1. rhombohedral Mg2TeBr2 in R3m, No. 160: HSE06+D3 magnetic moment 0.00 Bohr magnetons per atom
2. trigonal Be2ZrC2 in P-3m1, No. 164: r²SCAN magnetic moment 0.00 Bohr magnetons per atom
3. trigonal Sn3CuTaHf4 in P-31m, No. 162: r²SCAN magnetic moment 0.00 Bohr magnetons per atom
4. cubic nickel orthotitanate in Fd-3m, No. 227: r2SCAN+U calculated band gap 2.91 eV
5. rhombohedral CsNb2W6O26N in R3, No. 146: r2SCAN+U ρ_calc 5.53 g/cm³, decomposition energy (negative if stable) 47 meV per atom
6. tetragonal Ag2TiC in I4/mmm, No. 139: phonons alone in r2SCAN, at 300 K electron mean free path λ at 300 K (r2SCAN) 19.2 nm
7. Cs2CaP2O6 in R-3m, (01-12) surface: r2SCAN+rVV10 surface energy per unit area 0.63 J m⁻²
8. alpha-silver orthovanadate, temperature: 300: Boltzmann equation in r2SCAN+U mean relative phonon linewidth at 300 K (BTE, r2SCAN+U) 10.03 %
9. orthorhombic Zn7(CN2)6(OH)F in Imm2, No. 44: r2SCAN+rVV10 magnetic moment 0.00 Bohr magnetons per atom
10. tetragonal Bi2O7Se2 in P4_2/ncm, No. 138: DD-RSH-CAM with spin-orbit coupling calculated smallest vertical gap relative to the band gap Eg, both from DD-RSH-CAM 0.07 eV
11. antifluorite lithium sulfide: r²SCAN ρ_calc 1.66 g/cm³, decomposition energy (negative if stable) -789 meV per atom, cohesive energy 3.55 eV/atom [measured: density = 1.66 g/cm³ (given as specific gravity), cohesive energy = 250.8 kcal/mol (antifluorite)]
12. brannerite-type cadmium metavanadate: r2SCAN+U G-modulus 46 GPa, Young's modulus E 117 GPa
13. CuAlSi2As4 in I-42m, (103) surface: r²SCAN surface energy per unit area 0.86 J m⁻²
14. monoclinic TiHfSc4N6 in C2, No. 5: r²SCAN magnetic moment 0.00 Bohr magnetons per atom
15. rhombohedral Ti5Li2N6 in R-3m, No. 166: GGA-PBEsol magnetic moment 0.00 Bohr magnetons per atom
16. Nb2O3F3 in P-3m1: r2SCAN+rVV10 volume 16.9 Å³/atom
17. orthorhombic AlInP2 in Pmn2_1, No. 31, bands: hse06, direction: fastest, kelvin: 300, field: 100, length: 50: ensemble Monte Carlo (on r2SCAN's valleys corrected by HSE06) Monte Carlo electron mobility along the field 280 cm² V⁻¹ s⁻¹
18. trigonal Mo4Sc3LuC8 in P-3m1, No. 164: r²SCAN logarithmic moment ω_log of the Eliashberg spectral function at the r2SCAN level 23.8 meV, intrinsic London penetration depth calculated with r²SCAN 79 nm, ξ0 (clean limit, r2SCAN) 3 nm, relative width of the superconducting gap distribution on the Fermi surface (r2SCAN functional) 30 %, r2SCAN-calculated λ × mean-squared phonon energy 2405 meV², superconducting thermodynamic critical field Bc at T = 0 K 848 mT
19. CuAu-ordered Ga2SbAs(113): r2SCAN+rVV10 surface energy per unit area 0.78 J m⁻²
20. triclinic GaLaGeO5 in P-1, No. 2: r²SCAN formation energy from the elements -2.56 eV/atom
21. 2H-molybdenum ditelluride in P6_3/mmc, No. 194: G0W0 with spin-orbit coupling calculated band gap 1.07 eV [measured: band gap = 1.0 eV (indirect, bulk)]
22. YCuZnAs2 in P3m1, temperature: 300: r²SCAN r2SCAN-BTE phonon thermal conductivity at 300 K, maximised over all directions 4.18 W/(m K), direction-averaged phonon thermal conductivity of the isotopically pure crystal at 300 K from the Boltzmann transport equation with r2SCAN 3.32 W/(m K), four-phonon contribution to the total scattering rate of heat-carrying phonons at 300 K (BTE, r2SCAN) 19.2 %, mean free path above which phonons carry half of the heat at 300 K (Boltzmann transport, r²SCAN) 32.7 nm, κL along a at 300 K (BTE, r2SCAN) 4.18 W/(m K), lattice contribution to the thermal conductivity along b at 300 K (Boltzmann transport, r2SCAN meta-GGA) 4.18 W/(m K)
23. trigonal Y2LiNCl2 in P-3m1, No. 164: r2SCAN+D4 calculated band gap 0.00 eV
24. orthorhombic HfBaTe3 in Pnma, No. 62, gap: HSE06, wavelength: 248, thickness: 500: r2SCAN+rVV10 calculated Kane energy parameter of the lowest vertical band-to-band transition 0.25 eV